Formula  Space group  System  Method  Result
Ba2Ag2O2Se  Immm, #71  -  DFT-PBEsol  calculated VBM–CBM gap 0.1 eV
Y2TiIr3  P4/mmm, #123  -  LAK  formation energy per atom -0.9 eV/atom
Ge3Si6C5  R3m  at 1 GPa  r²SCAN+rVV10  volumetric change 0.443 %
FeRhPd2  P4/mmm  spins parallel  DFT (LDA)  net magnetic moment μ 1.0 μB/atom
MnAg3  P4/mmm, #123  -  DFT-r2SCAN  calculated VBM–CBM gap 0.0 eV
TiMo4Cu  F-43m, #216  -  MACE-MPA-0 (machine-learned potential)  frequency of the lowest Γ-point optical mode (negative values denote imaginary frequencies) 17.71 1/cm
VMnCo4Ga2  R-3m  R-3m order with 100% unlike pairs  PBEsol+DMFT  long-time d-shell moment in the paramagnet (maximum over sites) 3.383 μB; maximum equal-time d-shell moment 3.571 μB
MnTi2Se4  C2/m, #12  parallel spin configuration  DFT-PBEsol  unit cell dimension a 13.44 Å; unit-cell parameter b 3.544 Å; c 6.194 Å; density 5.918 g cm⁻³; average nearest-neighbor distance 2.533 Å